| Compound | Space group | System | Theory | Result | measured |
|---|---|---|---|---|---|
| PdPt₄S₅ | P4₂/mmc | - | DFT (r2SCAN) | mass per unit volume 9.30 g/cc; energy above the convex hull of competing phases 1 meV per atom; cohesive energy (E_coh) 4.69 eV atom⁻¹ | - |
| Al₂WO₆ | P4₂/mnm | - | DFT (r2SCAN) | mass per unit volume 6.40 g/cc; energy above the convex hull of competing phases 13 meV per atom; cohesive energy (E_coh) 6.43 eV atom⁻¹ | - |
| rock-salt MgS | - | - | r²SCAN+rVV10 | mass per unit volume 2.68 g/cc; energy above the convex hull of competing phases -846 meV per atom; cohesive energy (E_coh) 4.15 eV atom⁻¹ | density = 2.68 g/cm³ (cubic, 298 K), cohesive energy = 739 kJ/mol (heats of formation) |
| Ba₄Ga₂Bi₃P₃ | Ama2 | - | r²SCAN+rVV10 | mass per unit volume 6.15 g/cc; energy above the convex hull of competing phases 100 meV per atom; cohesive energy (E_coh) 3.63 eV atom⁻¹; DOS at E_F 0.17 per eV per atom | - |
| HgZnBe2Te4 | I-4 | - | r²SCAN+rVV10 | mass per unit volume 6.23 g/cc; energy above the convex hull of competing phases 15 meV per atom; cohesive energy (E_coh) 2.90 eV atom⁻¹ | - |
| Li4In3AlGe4 | P-43m | - | r²SCAN+rVV10 | mass per unit volume 4.81 g/cc; energy above the convex hull of competing phases 3 meV per atom; cohesive energy (E_coh) 3.19 eV atom⁻¹ | - |
| Li₂ZrMoO₆ | R3 | - | r²SCAN+U | mass per unit volume 4.60 g/cc; energy above the convex hull of competing phases 93 meV per atom | - |
| Rh₂Ir | Immm | - | DFT (r2SCAN) | mass per unit volume 15.90 g/cc; energy above the convex hull of competing phases -2 meV per atom; cohesive energy (E_coh) 6.03 eV atom⁻¹; DOS at E_F 1.04 per eV per atom | - |
| SrRh₂B₃ | I4/mmm | - | DFT-PBEsol | mass per unit volume 6.83 g/cc; energy above the convex hull of competing phases 291 meV per atom; DOS at E_F 0.55 per eV per atom | - |
| WMn₂ | P6₃/mmc | - | DFT (r2SCAN) | mass per unit volume 12.35 g/cc; energy above the convex hull of competing phases 104 meV per atom; cohesive energy (E_coh) 4.70 eV atom⁻¹; DOS at E_F 0.68 per eV per atom | - |
| NaBiW₂O₈ | P1̄ | - | DFT (r2SCAN) | mass per unit volume 7.51 g/cc; energy above the convex hull of competing phases 15 meV per atom; cohesive energy (E_coh) 5.65 eV atom⁻¹ | - |
| MoTc2Si | P4/mmm | - | DFT-PBEsol | mass per unit volume 9.68 g/cc; energy above the convex hull of competing phases 67 meV per atom; DOS at E_F 0.65 per eV per atom | - |
| TbScSe₂ | P3̄m1 | - | DFT (r2SCAN) | mass per unit volume 6.67 g/cc; energy above the convex hull of competing phases 55 meV per atom; DOS at E_F 0.58 per eV per atom | - |
| cubic YOF | F4̄3m | - | DFT (r2SCAN) | mass per unit volume 5.28 g/cc; cohesive energy (E_coh) 6.78 eV atom⁻¹ | YOF (rhombohedral, R-3m): density = 5.23 g/cm³ (powder, X-ray density, X-ray diffraction) |
| CoCuBe₆ | Fm3̄m | - | DFT (r2SCAN) | mass per unit volume 4.27 g/cc; cohesive energy (E_coh) 4.03 eV atom⁻¹; DOS at E_F 0.312 per eV per atom | - |
| cubic Y2O3 | Ia-3 | no spin | vdW-DF-cx | mass per unit volume 5.08 g/cc | Y2O3 (cubic, Ia-3): density = 5.03 g/cm³ (X-ray density) |